{"compound": "Si₃H₈* dissociation to SiH₃SiHSiH₃* + H* on the (101̄2) face of Si-terminated TaSi₂ carrying 7.9 CH₃ per nm²", "system": "1.53 nm² cell", "method": "harmonic transition-state theory on optB88-vdW//rev-vdW-DF2", "remark": "the same calculation in rev-vdW-DF2 missed its lab check on clean surfaces' barriers; the surface itself rearranges; the layer rearranges into a higher form than its reference, and a lower one may exist; an adsorbed state may be short-lived; the layer has a lower arrangement that the search missed; the saddle has no imaginary mode on a rigid slab; counts from the reactant's rearranged layer; the top may be too high, as its layer is in a higher form than the reactant's; the saddle is mainly another motion than the bond's breaking; further bonds break past the saddle", "log10 of the site-normalized backward rate constant in s⁻¹ at unit coverages, 300 °C": -6.3}
{"compound": "non-crystalline Ga₂O₃", "system": "14 non-hydroxyl O atoms (those within 4 Å of the defect) at interstitial H (charge +1; as a hydroxyl; nearest metals Ga at 2.4 Å, Ga at 2.5 Å, Ga at 2.8 Å, Ga at 3.0 Å and Ga at 3.1 Å)", "method": "r²SCAN", "remark": "not checked against measurements; a learned potential made the glass; includes a lasting rearrangement of the glass; without the cell's charged background, about 0.2 eV higher per unit of positive charge", "average initial-state O 1s core-level binding energy shift relative to the same atoms in the defect-free structure [eV]": 0.21}